DFT results

a-(In2O3)0.805(SnO2)0.165(ZnO)0.031
functional: r²SCAN+rVV10
remark: a learned potential made the glass
harmonic vibrational heat capacity per unit mass at 500 K: 0.416 kJ/(kg K)
harmonic vibrational heat capacity per unit mass at 600 K: 0.427 kJ/(kg K)

amorphous Ge24As10Sb8Te58
functional: r²SCAN+rVV10
remark: a learned potential made the glass
harmonic vibrational heat capacity per unit mass at 500 K: 0.227 kJ/(kg K)
harmonic vibrational heat capacity per unit mass at 600 K: 0.228 kJ/(kg K)

a-Ge24S50Sb8Te18
functional: r²SCAN+rVV10
remark: a learned potential made the glass
harmonic vibrational heat capacity per unit mass at 100 K: 0.223 kJ/(kg K)
harmonic vibrational heat capacity per unit mass at 150 K: 0.278 kJ/(kg K)
harmonic vibrational heat capacity per unit mass at 200 K: 0.311 kJ/(kg K)
harmonic vibrational heat capacity per unit mass at 250 K: 0.331 kJ/(kg K)
harmonic vibrational heat capacity per unit mass at 300 K: 0.343 kJ/(kg K)
harmonic vibrational heat capacity per unit mass at 400 K: 0.357 kJ/(kg K)

a-Ge0.5Te0.5
functional: r²SCAN+rVV10
remark: a learned potential made the glass
harmonic vibrational heat capacity per unit mass at 100 K: 0.195 kJ/(kg K)
harmonic vibrational heat capacity per unit mass at 150 K: 0.221 kJ/(kg K)
harmonic vibrational heat capacity per unit mass at 200 K: 0.232 kJ/(kg K)
harmonic vibrational heat capacity per unit mass at 250 K: 0.238 kJ/(kg K)
harmonic vibrational heat capacity per unit mass at 300 K: 0.241 kJ/(kg K)
harmonic vibrational heat capacity per unit mass at 400 K: 0.245 kJ/(kg K)

a-Ge20S42Te38
functional: r²SCAN+rVV10
remark: a learned potential made the glass; the alloy has partly unmixed
harmonic vibrational heat capacity per unit mass at 500 K: 0.316 kJ/(kg K)
harmonic vibrational heat capacity per unit mass at 600 K: 0.319 kJ/(kg K)

amorphous Ta59Nb23Al18
functional: r2SCAN meta-GGA
remark: a learned potential made the glass; some cells are partly ordered
harmonic vibrational heat capacity per unit mass at 100 K: 0.124 kJ/(kg K)
harmonic vibrational heat capacity per unit mass at 150 K: 0.152 kJ/(kg K)
harmonic vibrational heat capacity per unit mass at 200 K: 0.165 kJ/(kg K)
harmonic vibrational heat capacity per unit mass at 250 K: 0.172 kJ/(kg K)
harmonic vibrational heat capacity per unit mass at 300 K: 0.177 kJ/(kg K)
harmonic vibrational heat capacity per unit mass at 400 K: 0.181 kJ/(kg K)

amorphous Si66Zr19Mg15 oxynitride with 35% N
functional: r²SCAN+rVV10
remark: a learned potential made the glass
harmonic vibrational heat capacity per unit mass at 500 K: 0.817 kJ/(kg K)
harmonic vibrational heat capacity per unit mass at 600 K: 0.866 kJ/(kg K)

a-Mo15N23Ni62
functional: r2SCAN meta-GGA
remark: a learned potential made the glass
harmonic vibrational heat capacity per unit mass at 100 K: 0.216 kJ/(kg K)
harmonic vibrational heat capacity per unit mass at 150 K: 0.293 kJ/(kg K)
harmonic vibrational heat capacity per unit mass at 200 K: 0.341 kJ/(kg K)
harmonic vibrational heat capacity per unit mass at 250 K: 0.373 kJ/(kg K)
harmonic vibrational heat capacity per unit mass at 300 K: 0.394 kJ/(kg K)
harmonic vibrational heat capacity per unit mass at 400 K: 0.420 kJ/(kg K)

a-Si0.61Al0.39OxNy (N/(N+O) = 0.17)
functional: r²SCAN+rVV10
remark: a learned potential made the glass
harmonic vibrational heat capacity per unit mass at 100 K: 0.235 kJ/(kg K)
harmonic vibrational heat capacity per unit mass at 150 K: 0.395 kJ/(kg K)
harmonic vibrational heat capacity per unit mass at 200 K: 0.534 kJ/(kg K)
harmonic vibrational heat capacity per unit mass at 250 K: 0.650 kJ/(kg K)
harmonic vibrational heat capacity per unit mass at 300 K: 0.747 kJ/(kg K)
harmonic vibrational heat capacity per unit mass at 400 K: 0.890 kJ/(kg K)

amorphous In17Sb12Te63Se8
functional: r²SCAN+rVV10
remark: a learned potential made the glass
harmonic vibrational heat capacity per unit mass at 100 K: 0.172 kJ/(kg K)
harmonic vibrational heat capacity per unit mass at 150 K: 0.189 kJ/(kg K)
harmonic vibrational heat capacity per unit mass at 200 K: 0.196 kJ/(kg K)
harmonic vibrational heat capacity per unit mass at 250 K: 0.200 kJ/(kg K)
harmonic vibrational heat capacity per unit mass at 300 K: 0.202 kJ/(kg K)
harmonic vibrational heat capacity per unit mass at 400 K: 0.204 kJ/(kg K)

B19Co81 metallic glass
functional: r2SCAN meta-GGA
remark: a learned potential made the glass
harmonic vibrational heat capacity per unit mass at 500 K: 0.473 kJ/(kg K)
harmonic vibrational heat capacity per unit mass at 600 K: 0.481 kJ/(kg K)

a-Si–N–H (45 at.% Si, 15 at.% N and 40 at.% H, ρ = 2.065 g/cm³)
functional: r²SCAN+rVV10
remark: a learned potential made the glass
harmonic vibrational heat capacity per unit mass at 500 K: 1.17 kJ/(kg K)
harmonic vibrational heat capacity per unit mass at 600 K: 1.26 kJ/(kg K)

C5Co72Nb6P17 metallic glass
functional: r2SCAN meta-GGA
remark: a learned potential made the glass
harmonic vibrational heat capacity per unit mass at 100 K: 0.224 kJ/(kg K)
harmonic vibrational heat capacity per unit mass at 150 K: 0.312 kJ/(kg K)
harmonic vibrational heat capacity per unit mass at 200 K: 0.362 kJ/(kg K)
harmonic vibrational heat capacity per unit mass at 250 K: 0.391 kJ/(kg K)
harmonic vibrational heat capacity per unit mass at 300 K: 0.410 kJ/(kg K)
harmonic vibrational heat capacity per unit mass at 400 K: 0.431 kJ/(kg K)

amorphous Sn46Ga35Zn19 oxide
functional: r²SCAN+rVV10
remark: a learned potential made the glass
harmonic vibrational heat capacity per unit mass at 100 K: 0.178 kJ/(kg K)
harmonic vibrational heat capacity per unit mass at 150 K: 0.266 kJ/(kg K)
harmonic vibrational heat capacity per unit mass at 200 K: 0.334 kJ/(kg K)
harmonic vibrational heat capacity per unit mass at 250 K: 0.385 kJ/(kg K)
harmonic vibrational heat capacity per unit mass at 300 K: 0.423 kJ/(kg K)
harmonic vibrational heat capacity per unit mass at 400 K: 0.471 kJ/(kg K)

a-Si0.87Mg0.13OxNy (N/(N+O) = 0.58)
functional: r²SCAN+rVV10
remark: a learned potential made the glass
harmonic vibrational heat capacity per unit mass at 500 K: 0.973 kJ/(kg K)
harmonic vibrational heat capacity per unit mass at 600 K: 1.04 kJ/(kg K)

amorphous Sn60Mg24Ge16 oxide
functional: r²SCAN+rVV10
remark: a learned potential made the glass
harmonic vibrational heat capacity per unit mass at 500 K: 0.521 kJ/(kg K)
harmonic vibrational heat capacity per unit mass at 600 K: 0.540 kJ/(kg K)

amorphous Al72B28 oxynitride with 36% N
functional: r²SCAN+rVV10
remark: a learned potential made the glass
harmonic vibrational heat capacity per unit mass at 100 K: 0.221 kJ/(kg K)
harmonic vibrational heat capacity per unit mass at 150 K: 0.394 kJ/(kg K)
harmonic vibrational heat capacity per unit mass at 200 K: 0.553 kJ/(kg K)
harmonic vibrational heat capacity per unit mass at 250 K: 0.688 kJ/(kg K)
harmonic vibrational heat capacity per unit mass at 300 K: 0.799 kJ/(kg K)
harmonic vibrational heat capacity per unit mass at 400 K: 0.961 kJ/(kg K)

amorphous Co90Hf10
functional: r2SCAN meta-GGA
remark: a learned potential made the glass; some cells are partly ordered
harmonic vibrational heat capacity per unit mass at 100 K: 0.203 kJ/(kg K)
harmonic vibrational heat capacity per unit mass at 150 K: 0.268 kJ/(kg K)
harmonic vibrational heat capacity per unit mass at 200 K: 0.299 kJ/(kg K)
harmonic vibrational heat capacity per unit mass at 250 K: 0.317 kJ/(kg K)
harmonic vibrational heat capacity per unit mass at 300 K: 0.327 kJ/(kg K)
harmonic vibrational heat capacity per unit mass at 400 K: 0.337 kJ/(kg K)

a-Ta0.52Ba0.19Ti0.17Nb0.12O2.13
functional: r²SCAN+rVV10
remark: a learned potential made the glass
harmonic vibrational heat capacity per unit mass at 500 K: 0.399 kJ/(kg K)
harmonic vibrational heat capacity per unit mass at 600 K: 0.413 kJ/(kg K)

a-As14Ge25Sb17Se44
functional: r²SCAN+rVV10
remark: a learned potential made the glass
harmonic vibrational heat capacity per unit mass at 500 K: 0.291 kJ/(kg K)
harmonic vibrational heat capacity per unit mass at 600 K: 0.293 kJ/(kg K)

a-Ge31Se52Te17
functional: r²SCAN+rVV10
remark: a learned potential made the glass
harmonic vibrational heat capacity per unit mass at 500 K: 0.287 kJ/(kg K)
harmonic vibrational heat capacity per unit mass at 600 K: 0.289 kJ/(kg K)

a-B40Mo41W19
functional: r2SCAN meta-GGA
remark: a learned potential made the glass
harmonic vibrational heat capacity per unit mass at 500 K: 0.288 kJ/(kg K)
harmonic vibrational heat capacity per unit mass at 600 K: 0.296 kJ/(kg K)

Co20Fe66Y14 metallic glass
functional: r2SCAN meta-GGA
remark: a learned potential made the glass
harmonic vibrational heat capacity per unit mass at 100 K: 0.239 kJ/(kg K)
harmonic vibrational heat capacity per unit mass at 150 K: 0.313 kJ/(kg K)
harmonic vibrational heat capacity per unit mass at 200 K: 0.349 kJ/(kg K)
harmonic vibrational heat capacity per unit mass at 250 K: 0.369 kJ/(kg K)
harmonic vibrational heat capacity per unit mass at 300 K: 0.380 kJ/(kg K)
harmonic vibrational heat capacity per unit mass at 400 K: 0.392 kJ/(kg K)

amorphous Zr64Y36 oxynitride with 50% N
functional: r²SCAN+rVV10
remark: a learned potential made the glass
harmonic vibrational heat capacity per unit mass at 500 K: 0.493 kJ/(kg K)
harmonic vibrational heat capacity per unit mass at 600 K: 0.508 kJ/(kg K)

amorphous W71Zr29
functional: r2SCAN meta-GGA
remark: a learned potential made the glass; some cells are partly ordered
harmonic vibrational heat capacity per unit mass at 500 K: 0.157 kJ/(kg K)
harmonic vibrational heat capacity per unit mass at 600 K: 0.157 kJ/(kg K)

a-Al0.62Y0.38O1.5
functional: r²SCAN+rVV10
remark: a learned potential made the glass
harmonic vibrational heat capacity per unit mass at 100 K: 0.207 kJ/(kg K)
harmonic vibrational heat capacity per unit mass at 150 K: 0.335 kJ/(kg K)
harmonic vibrational heat capacity per unit mass at 200 K: 0.441 kJ/(kg K)
harmonic vibrational heat capacity per unit mass at 250 K: 0.525 kJ/(kg K)
harmonic vibrational heat capacity per unit mass at 300 K: 0.588 kJ/(kg K)
harmonic vibrational heat capacity per unit mass at 400 K: 0.673 kJ/(kg K)

Mo27Pd14Ti59 metallic glass
functional: r2SCAN meta-GGA
remark: a learned potential made the glass
harmonic vibrational heat capacity per unit mass at 100 K: 0.224 kJ/(kg K)
harmonic vibrational heat capacity per unit mass at 150 K: 0.286 kJ/(kg K)
harmonic vibrational heat capacity per unit mass at 200 K: 0.315 kJ/(kg K)
harmonic vibrational heat capacity per unit mass at 250 K: 0.330 kJ/(kg K)
harmonic vibrational heat capacity per unit mass at 300 K: 0.339 kJ/(kg K)
harmonic vibrational heat capacity per unit mass at 400 K: 0.349 kJ/(kg K)

a-Al0.54Y0.24Si0.22O1.61
functional: r²SCAN+rVV10
remark: a learned potential made the glass
harmonic vibrational heat capacity per unit mass at 100 K: 0.219 kJ/(kg K)
harmonic vibrational heat capacity per unit mass at 150 K: 0.356 kJ/(kg K)
harmonic vibrational heat capacity per unit mass at 200 K: 0.471 kJ/(kg K)
harmonic vibrational heat capacity per unit mass at 250 K: 0.564 kJ/(kg K)
harmonic vibrational heat capacity per unit mass at 300 K: 0.637 kJ/(kg K)
harmonic vibrational heat capacity per unit mass at 400 K: 0.740 kJ/(kg K)

a-B0.56Si0.44O1.72
functional: r²SCAN+rVV10
remark: a learned potential made the glass
harmonic vibrational heat capacity per unit mass at 500 K: 1.09 kJ/(kg K)
harmonic vibrational heat capacity per unit mass at 600 K: 1.17 kJ/(kg K)

a-Zr0.58La0.3Si0.12O1.85
functional: r²SCAN+rVV10
remark: a learned potential made the glass
harmonic vibrational heat capacity per unit mass at 500 K: 0.498 kJ/(kg K)
harmonic vibrational heat capacity per unit mass at 600 K: 0.515 kJ/(kg K)

amorphous Y45Ta24Ti22Sc9 oxide
functional: r²SCAN+rVV10
remark: a learned potential made the glass
harmonic vibrational heat capacity per unit mass at 100 K: 0.173 kJ/(kg K)
harmonic vibrational heat capacity per unit mass at 150 K: 0.264 kJ/(kg K)
harmonic vibrational heat capacity per unit mass at 200 K: 0.335 kJ/(kg K)
harmonic vibrational heat capacity per unit mass at 250 K: 0.386 kJ/(kg K)
harmonic vibrational heat capacity per unit mass at 300 K: 0.423 kJ/(kg K)
harmonic vibrational heat capacity per unit mass at 400 K: 0.471 kJ/(kg K)

a-Ge31Sb37Se5Te27
functional: r²SCAN+rVV10
remark: a learned potential made the glass
harmonic vibrational heat capacity per unit mass at 100 K: 0.183 kJ/(kg K)
harmonic vibrational heat capacity per unit mass at 150 K: 0.208 kJ/(kg K)
harmonic vibrational heat capacity per unit mass at 200 K: 0.219 kJ/(kg K)
harmonic vibrational heat capacity per unit mass at 250 K: 0.225 kJ/(kg K)
harmonic vibrational heat capacity per unit mass at 300 K: 0.228 kJ/(kg K)
harmonic vibrational heat capacity per unit mass at 400 K: 0.231 kJ/(kg K)